Computed values

Compound; System; Method; Remark; Al 2p XPS chemical shift relative to the defect-free host [eV]
w-AlN; Re substitutional on Al, charge +4, atom: Al with 4 N at 1.85 to 2.07 Å, 3.2 Å from the defect; HSE06 ΔSCF on r2SCAN geometries; such values missed their lab check, which had only other elements; 2.22